| formula | space group | theory | volume [Å³ per atom] |
|---|---|---|---|
| GaTeI | Pnnm | HSE06+D3 | 32.7 |